Simulation summary

When the gas-phase ligand exchange NbCl5 + Zn(C2H5)2 → Nb(C2H5)Cl4 + Zn(C2H5)Cl is calculated with ωB97X-D3(BJ), the Nb-C distance (new bond in the first product) is 2.14 Å, the Nb-C Mayer bond order (new bond in the first product) is 1.08, the Hirshfeld charge on the Nb in the first product is 0.74 e, the Zn-Cl distance (new bond in the second product) is 2.11 Å, the Zn-Cl Mayer bond order (new bond in the second product) is 1.02 and the Hirshfeld charge on the Zn in the second product is 0.50 e.

When the pre-reactive complex for gas-phase ligand exchange between Nb(CH3)3Cl2 and AlCl3 to form Nb(CH3)2Cl3 and Al(CH3)Cl2 (singlet) is calculated with ωB97X-D3(BJ), the Nb-C distance (bond that the reaction breaks) is 2.12 Å, the Nb-C Mayer bond order (bond that the reaction breaks) is 1.18, the Al-Cl distance (bond that the reaction breaks) is 2.18 Å, the Al-Cl Mayer bond order (bond that the reaction breaks) is 0.85, the Nb-Cl distance (bond that the reaction forms) is 2.79 Å and the Nb-Cl Mayer bond order (bond that the reaction forms) is 0.41.